Relaxed structures from a DFT study of the aqueous equilibrium [As(C3H3O4)(OH)2] ⇌ [As(C3H2O4)(OH)2]⁻ + H⁺; ligand, in any protonation state: malonate

They can include metastable forms and fragments. Learned potentials proposed many of the starting structures.

A dissolved species (1 As, 3 C, 4 H and 6 O atoms, charge -1, singlet), relaxed in B3LYP-D4 in a continuum of water:
14
pbc="F F F"
As -0.016 -0.462 2.333
O -1.898 0.556 -0.714
C -0.938 0.624 -1.543
O -1.022 1.111 -2.691
C 0.427 0.06 -1.086
C 1.086 0.986 -0.083
O 0.883 0.812 1.214
O 1.79 1.919 -0.456
H 0.269 -0.929 -0.64
H 1.091 -0.019 -1.953
O -1.639 -0.322 1.672
O 0.42 -1.985 1.446
H -1.703 -0.009 0.695
H 1.25 -2.342 1.806

A dissolved species (1 As, 3 C, 2 H and 5 O atoms, charge -1, singlet), relaxed in B3LYP-D4 in a continuum of water:
11
pbc="F F F"
As 2.198 -0.577 -0.323
O 0.522 -1.218 -1.164
C -0.681 -0.741 -0.954
O -1.653 -1.17 -1.571
C -0.839 0.383 0.056
C -0.084 0.229 1.366
O 1.164 -0.169 1.316
O -0.625 0.493 2.436
H -0.445 1.295 -0.427
H -1.902 0.54 0.264
O 2.345 0.933 -0.998

A dissolved species (1 As, 3 C, 4 H and 6 O atoms, charge -1, singlet), relaxed in B3LYP-D4 in a continuum of water:
14
pbc="F F F"
As 1.659 0.188 -0.293
O 0.186 -0.971 -0.747
C -1.096 -0.65 -0.752
O -1.928 -1.49 -1.081
C -1.499 0.751 -0.347
C -1.173 1.085 1.124
O -0.002 0.806 1.524
O -2.064 1.627 1.814
H -2.567 0.885 -0.541
H -0.932 1.468 -0.965
O 2.198 -0.817 1.105
O 2.751 -0.684 -1.447
H 1.642 -0.564 1.864
H 2.826 -1.636 -1.257

A dissolved species with 12 outer waters (1 As, 3 C, 28 H and 18 O atoms, charge -1, singlet), relaxed in B3LYP-D4 in a continuum of water:
50
pbc="F F F"
As -1.127 2.14 -0.157
O 0.917 0.914 -1.551
C 2.069 1.199 -1.113
O 3.142 0.961 -1.72
C 2.134 1.885 0.26
C 1.26 1.192 1.278
O -0.037 1.203 1.13
O 1.748 0.588 2.241
H 3.163 1.924 0.628
H 1.761 2.913 0.118
O -2.19 2.696 1.177
O -2.08 0.674 -0.538
H -2.392 1.988 1.863
H -1.93 0.322 -1.469
O -3.287 -3.469 0.027
H -3.006 -2.674 0.553
H -4.218 -3.314 -0.191
O 0.679 -1.886 -1.008
H 0.58 -0.927 -1.178
H -0.123 -2.307 -1.395
O -1.932 -0.442 -2.953
H -1.091 -0.265 -3.435
H -1.875 -1.393 -2.704
O -2.634 0.853 3.089
H -2.627 0.024 2.556
H -1.775 0.821 3.573
O 0.305 -2.034 1.728
H 0.774 -1.263 2.092
H 0.508 -2.01 0.761
O -1.609 -3.038 -2.048
H -1.558 -3.805 -2.637
H -2.262 -3.273 -1.336
O 5.611 1.276 -0.581
H 6.22 0.862 -1.211
H 4.717 1.169 -0.989
O 0.533 0.161 -4.092
H 0.756 0.501 -3.185
H 1.119 -0.61 -4.179
O -2.331 -1.297 1.345
H -1.401 -1.568 1.549
H -2.233 -0.621 0.632
O 2.808 -1.611 -2.928
H 3.005 -0.698 -2.628
H 2.096 -1.887 -2.314
O -0.153 0.67 4.353
H -0.091 -0.144 4.876
H 0.514 0.562 3.64
O -0.474 4.212 2.838
H -1.108 3.741 2.253
H -0.872 5.083 2.98

A dissolved species with 12 outer waters (1 As, 3 C, 28 H and 18 O atoms, charge -1, singlet), relaxed in B3LYP-D4 in a continuum of water:
50
pbc="F F F"
As -0.021 -1.877 2.16
O -1.218 -0.94 -1.19
C -0.205 -1.235 -1.908
O -0.091 -0.948 -3.117
C 0.947 -1.974 -1.21
C 1.645 -1.065 -0.218
O 1.139 -0.886 0.983
O 2.665 -0.454 -0.538
H 0.531 -2.84 -0.679
H 1.679 -2.299 -1.956
O -1.547 -1.686 1.264
O 0.331 -3.524 1.557
H -1.409 -1.464 0.283
H 1.256 -3.791 1.831
O -3.456 0.246 -2.249
H -2.705 -0.269 -1.866
H -2.996 0.761 -2.946
O 2.892 -4.055 2.205
H 3.027 -4.752 2.864
H 3.184 -3.217 2.65
O -1.213 1.857 -6.664
H -2.117 1.989 -6.985
H -1.317 1.649 -5.702
O -3.533 0.007 2.15
H -2.799 -0.593 1.873
H -3.164 0.518 2.886
O -0.35 3.129 -2.262
H -0.503 2.634 -1.419
H 0.613 3.183 -2.353
O -0.977 1.662 -0.022
H -1.951 1.842 0.022
H -0.941 0.748 -0.37
O 2.366 2.344 2.932
H 2.516 2.379 3.889
H 1.413 2.089 2.832
O -3.708 1.821 0.03
H -3.746 1.168 0.768
H -3.738 1.278 -0.794
O -0.257 1.63 2.622
H -0.51 1.632 1.664
H -0.837 2.287 3.034
O -1.47 1.283 -3.996
H -1.001 0.454 -3.731
H -1.059 1.982 -3.431
O 3.991 0.427 1.783
H 3.414 1.122 2.182
H 3.54 0.181 0.945
O 3.576 -1.712 3.411
H 3.752 -0.939 2.811
H 4.363 -1.782 3.971
